Calculated properties

orthorhombic PbSnTe2 [No. 51], In atom occupying a Pb lattice site (In_{Pb}), doped with 12.5% indium | DFT (PBEsol) | density of states N(E) averaged over approximately EF ± 0.4 eV 0.196 states/eV per atom
TiO2(B) [No. 12], (110) surface, t_film = 7.2 Å | HSEsol | calculated smallest valence-to-conduction band gap at the same k-point 4.445 eV; vs experiment: bulk TiO2 (anatase, I41/amd): smallest direct gap 3.5 eV
HfZrSn2S8 [Pm], sheet, 2 layers | PBE+D3(BJ) | ionisation energy 6.58 eV
tetragonal Sr2ZrTiO6 [No. 87] | DFT (PBE) | volume 13.2 A^3/atom
monoclinic AgCuS2(010) [No. 14], t_film = 7.0 Å | PBEsol+D3(BJ) | electron affinity (EA) 5.35 eV
TaC, (110) surface slab, approximately 8 Å thick, with Nb on the outermost Ta sites | DFT (PBEsol) | density of states N(E) averaged over approximately EF ± 0.2 eV 0.493 states/eV per atom
orthorhombic ordered In0.25Al0.75(110) [No. 47], t_film = 7.2 Å | PET-OMat-S (machine-learned potential) | surface energy 0.52 J/m2
rhombohedral TiTaRu4Al2(11-20) [No. 166], t_film = 10.7 Å | DFT (PBEsol) | density of states N(E) averaged over approximately EF ± 0.2 eV 0.419 states/eV per atom